{"formula": "Bi₃GaO₆", "sg": "P2₁/c", "xc": "DFT-PBEsol", "θD from the mean sound velocity [K]": 316.0}